Simulation summary

RPBE run on Cl substituting for Cu at the metastable form of the Σ5 (310)[001] symmetric tilt grain boundary in θ-CuAl2, one solute atom per 0.91 nm² (remark: not checked against measurements; a lower structure may exist; may depend strongly on the coverage; the solute relaxes over 1 Å off that site) finished: segregation energy from its most stable form, off the lattice sites beside an empty Cu site, in bulk CuAl2 (negative if bound) (most stable site) = -1.66 eV